First-principles data

At the MACE-MPA-0+D3(BJ) (machine-learned potential) level, HfZrN2Br2 in Pmm2, no. 25 shows a volume of 20.8 Å^3/atom.